Computed values

At the HSE level, a (11-20)-oriented surface of BaSrTe2 (barium strontium telluride) (space group R3m) (7.0 Å film) shows a surface energy of 0.5 J/m².

At the HSE level, a 2D sheet of AgAuCl4 (silver gold chloride) shows an electron affinity of 5.4 eV.

According to r²SCAN, Bi substituting for Se (next to 1 Ca, 4 Mg and 1 Mn) in CaMg2MnSe4 (space group Fmmm) (1 in 16) has a net spin moment of the cell of 1 μB and a largest spin moment on one atom of 4.500 μB.

According to GGA-PBEsol, the (100) surface of TaIrO4 (space group C2/m) (11.9 Å film) has a surface energy of 1.5 J/m².

At the HSE level, a vanadium-for-Ni substitution in Cu3Au-type Ni3Sn (1 in 24) shows a spin polarisation near the Fermi level of 30.97 % and a largest spin moment on one atom of 1.900 μB.

At the r²SCAN+D3(BJ) level, Sr2Nb2O7 (strontium niobium oxide) (space group C2/m) (remark: doubtful) shows an electron effective mass of 2.26 electron masses.

At the GGA-PBEsol level, a neutral V_Rh center (11-fold site) in SrRh6As4 (strontium rhodium arsenide) (space group P-6m2) (33-atom cell) shows a density of states within about 0.4 eV of the Fermi level of 0.460 states/eV per atom.

At the GGA-PBEsol level, a Re_Mn center in MnPt4PdAs (manganese platinum palladium arsenide) (space group P4/mmm) (1 in 4) shows a density of states within about 0.4 eV of the Fermi level of 0.510 states/eV per atom, a spin polarisation near the Fermi level of 3.58 %, a net spin moment of the cell of 14.52 μB and a largest spin moment on one atom of 4.080 μB.